Calculated properties

HSE run on TlLuTe₂ [P6₃/mmc, No. 194], using the CsLuTe₂ cell parameters finished: theoretical energy gap = 1.26 eV
HSE run on PtTl₂F₆ [P3̄m1, No. 164], +1.5% axial strain in the [11̄00] direction finished: absorption edge at α = 10 μm⁻¹ = 4.074 eV, reflectance (589 nm) = 9.613 %, refractive index at a wavelength of 589 nm = 1.899, imaginary part of the refractive index at 589 nm = 0.000, refractive index at a wavelength of 193 nm = 2.220, imaginary part of the refractive index at 193 nm = 0.061